First-principles data

r²SCAN+rVV10 with HSE06 band edges gives 3C-Ag (110) on trigonal SiO<sub>2</sub> (01-11) (remark: this method failed a lab check: a barrier's change between two metals on one substrate) an electron barrier of 4.03 eV and a hole barrier of 3.83 eV. As measured, Ag on SiO2 (amorphous) has a Schottky barrier for electrons of 4.2 eV (film, SiO2 electron affinity taken as 0.9 eV, C-V).
r²SCAN with hybrid band edges predicts that the Al<sub>0.8</sub>Hf<sub>0.2</sub>O<sub>0.97</sub>N<sub>0.42</sub>/GaN interface (remark: a learned potential made the glass; this method failed a lab check: barrier for electrons) has an electron barrier of 1.69 eV.
r²SCAN+rVV10 with HSE06 band edges predicts that tetragonal TaMoN (001) on tetragonal TlInSe<sub>2</sub> (211) (remark: this method failed a lab check: a barrier's change between two metals on one substrate) has an electron barrier of -0.174 eV and a hole barrier of 1.12 eV.
r²SCAN with hybrid band edges predicts that the Si<sub>0.8</sub>Ta<sub>0.2</sub>O<sub>2.1</sub>/4H-SiC interface (remark: a learned potential made the glass; this method failed a lab check: barrier for electrons) has an electron barrier of 1.92 eV.
r²SCAN+rVV10 with HSE06 band edges gives orthorhombic CrB (010) on tetragonal Ba<sub>2</sub>PbO<sub>4</sub> (001) (remark: this method failed a lab check: a barrier's change between two metals on one substrate) an electron barrier of -0.193 eV and a hole barrier of 2.60 eV.
r²SCAN+rVV10 with HSE06 band edges gives Fm-3m ZrC(100) on Fm-3m LiI(100) (remark: this method failed a lab check: a barrier's change between two metals on one substrate) an electron barrier of 3.25 eV and a hole barrier of 1.72 eV.
r²SCAN with hybrid band edges gives the Si<sub>0.8</sub>Al<sub>0.2</sub>O<sub>1.9</sub>/GaN interface (remark: a learned potential made the glass; this method failed a lab check: barrier for electrons) an electron barrier of 3.69 eV.
r²SCAN+rVV10 with HSE06 band edges predicts that orthorhombic YGe<sub>3</sub> (001) on rhombohedral RbHoSe<sub>2</sub> (0001) (remark: this method failed a lab check: a barrier's change between two metals on one substrate; 4f levels left out) has an electron barrier of 2.53 eV and a hole barrier of 0.0376 eV.
r²SCAN+rVV10 with HSE06 band edges gives cubic LuS (100) on orthorhombic perovskite YScO<sub>3</sub> (100) (remark: this method failed a lab check: a barrier's change between two metals on one substrate) an electron barrier of 1.80 eV and a hole barrier of 4.50 eV.
r²SCAN+rVV10 with HSE06 band edges gives Fm-3m TbAs(100) on Fm-3m LaN(100) (remark: this method failed a lab check: a barrier's change between two metals on one substrate; 4f levels left out) an electron barrier of -0.164 eV and a hole barrier of 0.806 eV.
r²SCAN+rVV10 with HSE06 band edges predicts that hexagonal Ru (0001) on tetragonal Cu<sub>2</sub>HgSiTe<sub>4</sub> (110) (remark: this method failed a lab check: a barrier's change between two metals on one substrate) has an electron barrier of 0.150 eV and a hole barrier of 0.544 eV.
r²SCAN+rVV10 with HSE06 band edges predicts that body-centered cubic W (100) on rhombohedral AlF<sub>3</sub> (01-12) (remark: this method failed a lab check: a barrier's change between two metals on one substrate) has an electron barrier of 3.30 eV and a hole barrier of 7.44 eV.
r²SCAN+rVV10 with HSE06 band edges gives L12 PaIr<sub>3</sub> (110) on orthorhombic LaFeO<sub>3</sub> (100) (remark: this method failed a lab check: a barrier's change between two metals on one substrate) an electron barrier of 1.34 eV and a hole barrier of 2.32 eV.
r²SCAN+rVV10 with HSE06 band edges predicts that Ir(001) on Sr-ended SrHfO3(101) (orthorhombic perovskite structure) has an electron barrier of 2.61 eV.
r²SCAN+rVV10 with HSE06 band edges gives body-centered cubic Nb (110) on cubic La<sub>2</sub>O<sub>3</sub> (110) (remark: this method failed a lab check: a barrier's change between two metals on one substrate) an electron barrier of 0.960 eV and a hole barrier of 3.95 eV.
r²SCAN+rVV10 with HSE06 band edges predicts that bcc Cr (100) on chalcopyrite AgInTe<sub>2</sub> (001) (remark: this method failed a lab check: a barrier's change between two metals on one substrate) has an electron barrier of 0.423 eV and a hole barrier of 0.374 eV.